Q: What does r²SCAN give for La16MnPd31B32C16 in No. 121 (non-spin-polarized)?
A: The density is 7.89 g/cm³, the cohesive energy is 5.92 eV/atom and the states at Fermi level is 0.35 per eV per atom.

Task: estimate the r²SCAN result for Y16CuSe15S16 in No. 1.
Answer: density 4.58 g/cm³, energy above competing phases 8 meV/atom, cohesive energy 5.18 eV/atom and states at Fermi level 0.01 per eV per atom